Simulation summary

Calculations on W on Al's site in InAl7N8 in Cm (an ordered alloy, on the 4b site with 4 N neighbours at a mean 1.90 Å) with DD-RSH-CAM (remark: spin-orbit coupling matters here, and is left out; less sure for a partly filled d or f shell) yield a (2+/3+) charge transition level above the VBM of 1.99 eV, a (2+/3+) charge transition level below the CBM of 3.23 eV, a (1+/2+) charge transition level above the VBM of 2.60 eV, a (1+/2+) charge transition level below the CBM of 2.63 eV, a (0/1+) charge transition level above the VBM of 4.14 eV and a donor ionization energy (0/1+) of 1.09 eV.
With r2SCAN-D4//ωB97X-D3(BJ), we obtain for gaseous AlCl2(StBu) (name: (tert-butanethiolato)dichloroaluminium) (remark: not checked against measurements) a vertical IE of 9.25 eV, an adiabatic ionisation potential (AIP) of 8.75 eV, an adiabatic electron affinity of 1.16 eV and an anion vertical electron detachment energy (VEDE) of 2.27 eV.
Calculations on a Ga atom (bonded to 5 O; to 4 O without the defect; 3.51 Å from the defect) at an O vacancy (charge +2; the missing O was bonded to 3 Ga; nearest metals Ga at 1.7 Å, Ga at 1.9 Å, Zn at 3.1 Å, Zn at 3.3 Å and Ga at 3.4 Å) in amorphous indium gallium zinc oxide with an atomic ratio of In:Ga:Zn = 1:3:2 with r2SCAN (remark: not checked against measurements; a learned potential made the glass; includes a lasting rearrangement of the glass; without the cell's charged background, about 0.2 eV higher per unit of positive charge; with the core hole its sign may differ) yield an initial-state Ga 1s binding energy relative to the average for gallium in the defect-free film of -0.19 eV and a Ga 1s binding energy shift without final-state effects, relative to the same atom in the absence of the defect of -0.32 eV.
Calculations on the gas-phase reaction ZnCl(OCH2CF3) → ZnCl + OCH2CF3 with a collision-limit estimate on r2SCAN-D4//PBE0-D3(BJ) (remark: not checked against measurements) yield a log10 of an upper bound on the high-pressure rate constant in s⁻¹ at 200 °C of -19.4, a log10 of an upper bound on the high-pressure rate constant in s⁻¹ at 300 °C of -12.7 and a log10 of an upper bound on the high-pressure rate constant in s⁻¹ at 400 °C of -8.0.
Calculations on the gas-phase dissociative ionization e⁻ + GaBr3(thf) → GaBr2(thf)⁺ + Br + 2 e⁻ (thf: tetrahydrofuran) with ωB97M-V//ωB97X-D3(BJ) (remark: not checked against measurements) yield a 0 K thermochemical threshold energy of 9.97 eV.
Calculations on an unsupported 5-cation-layer ZrO2 (-111) slab cleaved from the monoclinic P21/c phase (4 substitutional (NH)_O per 44 Å² of each surface) with r2SCAN+rVV10 (remark: not checked against measurements) yield a mean Bader charge of the cations in cation layer 1, counted inward from the surface and averaged over the two faces of 2.55 e, a mean Bader charge of the cations in cation layer 2, counted inward from the surface and averaged over the two faces of 2.67 e and a mean Bader charge of the cations in cation layer 3, counted inward from the surface and averaged over the two faces of 2.67 e.
Calculations on an O atom (bonded to 2 In and 1 Ga; 3.81 Å from the defect) at an O vacancy (charge 0; the missing O was bonded to 2 In and 1 Ga; nearest metals In at 1.6 Å, In at 1.8 Å, In at 2.7 Å, Ga at 2.8 Å and Ga at 3.4 Å) in amorphous indium gallium zinc oxide with an atomic ratio of In:Ga:Zn = 2:1:1 with LAK on r2SCAN geometries (remark: such values missed their lab check; a learned potential made the glass) yield a C_Q (e²qQ/h) of ¹⁷O of 4.20 MHz.
Calculations on the gas-phase dissociative ionization e⁻ + MnMe(CO)4 → Mn(CO)4⁺ + CH3 + 2 e⁻ with B2GP-PLYP-D3(BJ)//ωB97X-D3(BJ) (remark: not checked against measurements; a ground state's spin is unsure) yield a 0 K thermochemical threshold energy of 10.29 eV.